Simulation summary

Task: estimate the an independent-particle absorption spectrum (r2SCAN+U, shifted to HSE06's gap) result for βII-Li2CoSiO4 (gap: HSE06, wavelength: 589, thickness: 500).
Answer: calculated energy of the absorption threshold above the fundamental gap 0.13 eV, real refractive index (589 nm) 1.70 and birefringence Δn at 589 nm 0.026

Q: What does an independent-particle absorption spectrum (r2SCAN, shifted to HSE06's gap) give for Ga2 Mo1 O6 [P4_2/mnm] (gap: HSE06, wavelength: 589, thickness: 500)?
A: The calculated energy of the absorption threshold above the fundamental gap is 0.87 eV, the real refractive index (589 nm) is 2.55 and the birefringence Δn at 589 nm is 0.150.

Task: estimate the an independent-particle absorption spectrum (r2SCAN, shifted to HSE06's gap) result for ilmenite LiNbO3 (gap: HSE06, wavelength: 589, thickness: 500).
Answer: calculated energy of the absorption threshold above the fundamental gap 0.03 eV, real refractive index (589 nm) 2.11 and birefringence Δn at 589 nm 0.262
Measurements on LiNbO3 (R3c) find a refractive index of 2.2 (at 1550 nm) and a size of the birefringence of 0.09 (single crystal, at 589 nm).

Q: What does an independent-particle absorption spectrum (r2SCAN, shifted to HSE06's gap) give for CdSb-type ZnAs (gap: HSE06, wavelength: 589, thickness: 500)?
A: The calculated energy of the absorption threshold above the fundamental gap is 0.50 eV, the real refractive index (589 nm) is 4.71 and the birefringence Δn at 589 nm is 0.753.